tetragonal lanthanum silicide La5Si3 [I4/mcm] / DFT (PBEsol) / magnetization M: 0.00 μ_B/atom
orthorhombic Gd-Pd compound GdPd [Cmcm] / r2SCAN+D4 / magnetization M: 3.71 μ_B/atom